ZnMgO<sub>2</sub> in Pmn2<sub>1</sub>, (001) biaxial strain, ε = -0.8% | DFT (PBE) | longest Mg bond length in the first coordination shell 1.991 Å | (001) out-of-plane strain 0.771 %
wadsleyite (Mg2SiO4) in Imma | DFT (PBEsol) | longest Mg bond length in the first coordination shell 2.124 Å
MgAg2 in Immm, -2.25% uniaxial strain along [001] | DFT (LDA) | longest Mg bond length in the first coordination shell 3.019 Å | average lateral strain 0.857 %
Zn<sub>2</sub>MgO<sub>3</sub> in Cmc2<sub>1</sub>, (001) biaxial strain, ε = +3% | DFT (PBE) | longest Mg bond length in the first coordination shell 2.014 Å | (001) out-of-plane strain -3.204 %
Mg<sub>2</sub>Na<sub>4</sub>SeS<sub>3</sub> in Fmm2 | DFT (PBEsol) | longest Mg bond length in the first coordination shell 2.709 Å
Zn<sub>3</sub>Mg<sub>2</sub>O<sub>5</sub> in Imm2, (001) biaxial strain, ε = +0.5% | DFT (r2SCAN) | longest Mg bond length in the first coordination shell 1.972 Å | (001) out-of-plane strain -0.770 %
MgW in Cmmm | DFT (PBEsol) | longest Mg bond length in the first coordination shell 3.344 Å
Zn<sub>4</sub>CdMg<sub>3</sub>O<sub>8</sub> in Pm, (001) biaxial strain, ε = +3% | DFT (PBE) | longest Mg bond length in the first coordination shell 2.045 Å | (001) out-of-plane strain -3.493 %